Simulation summary

Compound  Space group  Case  Method  Result
LiScS$_2$  P3m1, no. 156  +1% (0001) biaxial strain  SevenNet-0+D3(BJ) (machine-learned potential)  energy relative to the unstrained structure 0.735 meV/atom; mean biaxial stress (tension positive) 0.545 GPa
SiBr$_4$  P2$_1$/c, no. 14  -0.75% uniaxial deformation along [001]  PET-MAD-S 1.6+D3(BJ) (machine-learned potential)  energy relative to the unstrained structure 0.060 meV/atom; uniaxial stress σ (positive in tension) -0.080 GPa